Computed values

At the HLE17 level, GaO3Sb in Cm shows a conduction-band effective mass of 0.46 m₀.